Simulation summary

formula, symmetry, method, result
monoclinic K2UO2S2, "C2/m, monoclinic", r2SCAN shifted to the HSE06 gap, static index of refraction (electronic only) 2.07; electronic contribution to the dielectric constant 4.27; RI at 589 nm 2.24; birefringence in the long-wavelength limit 0.349; birefringence at 589 nm 0.580; photon energy hν at the 1 per micron onset of direct absorption 2.71 eV
Hg2C2S3I4, P21/c, r2SCAN+rVV10 shifted to the HSE06 gap, static index of refraction (electronic only) 2.38; electronic contribution to the dielectric constant 5.67; RI at 589 nm 2.64; birefringence in the long-wavelength limit 0.446; birefringence at 589 nm 0.670; photon energy hν at the 1 per micron onset of direct absorption 2.58 eV
monoclinic Ba3SrMg2Si4O14, "Cm, monoclinic", r2SCAN shifted to the HSE06 gap, static index of refraction (electronic only) 1.65; electronic contribution to the dielectric constant 2.74; RI at 589 nm 1.67; birefringence in the long-wavelength limit 0.017; birefringence at 589 nm 0.018; Abbe number 64
cubic Ra2GdOsO6, "Fm-3m, cubic", r2SCAN shifted to the HSE06 gap, static index of refraction (electronic only) 2.24; electronic contribution to the dielectric constant 5.03; RI at 589 nm 2.40; photon energy hν at the 1 per micron onset of direct absorption 2.78 eV; calculated absorption edge offset above Eg 0.87 eV; photon energy hν at the 10 per micron onset of direct absorption 2.82 eV
rhombohedral MnZr4(PO4)6, "R-3, rhombohedral", r2SCAN+U shifted to the HSE06 gap, static index of refraction (electronic only) 1.68; electronic contribution to the dielectric constant 2.81; RI at 589 nm 1.70; birefringence in the long-wavelength limit 0.007; birefringence at 589 nm 0.007; Abbe number 48
orthorhombic HgZnTe2, "Pmc2_1, orthorhombic", r2SCAN+rVV10 shifted to the HSE06 gap, static index of refraction (electronic only) 3.01; electronic contribution to the dielectric constant 9.07; RI at 589 nm 3.34; birefringence in the long-wavelength limit 0.043; birefringence at 589 nm 0.043; photon energy hν at the 1 per micron onset of direct absorption 1.12 eV
C16H28N2NiO8, P-1, r2SCAN+rVV10 shifted to the HSE06 gap, static index of refraction (electronic only) 1.60; electronic contribution to the dielectric constant 2.56; RI at 589 nm 1.61; birefringence in the long-wavelength limit 0.071; birefringence at 589 nm 0.075; Abbe number 73
triclinic C30H24CdN4O8, "P-1, triclinic", r2SCAN+rVV10 shifted to the HSE06 gap, static index of refraction (electronic only) 1.83; electronic contribution to the dielectric constant 3.33; RI at 589 nm 1.90; birefringence in the long-wavelength limit 0.496; birefringence at 589 nm 0.587; Abbe number 15